First-principles data

Crystal & System & Functional & Remark & Log10 of the rate constant of crossing the barrier in s⁻¹ (from the adsorbed state, 100 °C) & Log10 of the rate constant of crossing the barrier in s⁻¹ (from the adsorbed state, 200 °C) & Log10 of the rate constant of crossing the barrier in s⁻¹ (from the adsorbed state, 300 °C) & Log10 of the rate constant of crossing the barrier in s⁻¹ (from the adsorbed state, 400 °C) \\
\hline
Si(100)-(2×1):H, one H per surface dimer atom & reaction Si-H* + Hf(NEtMe)4 → Si-NEtMe* + HfH(NEtMe)3 (ligand's swap with surface hydrogen), surface supercell of 1.18 nm² & transition-state theory on ωB97M-V//r2SCAN+rVV10 & not checked against measurements; crowded by its periodic images; the products lie above the transition state & -1.1 & 1.8 & 3.7 & 5.1 \\